DFT results

| Formula | System | Functional | Remark | Largest harmonic wavenumber of the hydrogen vibrations [cm-1] | H Bader charge [e] |
|---|---|---|---|---|---|
| O vacancy filled by one H in amorphous InGaZnO4 | -1 charge state, H–Zn bond lengths 1.61 Å and 2.00 Å, shortest H···O distance 2.47 Å | DFT-r2SCAN | a learned potential made the glass; this method's wavenumbers just missed their lab check | 1614 | -0.43 |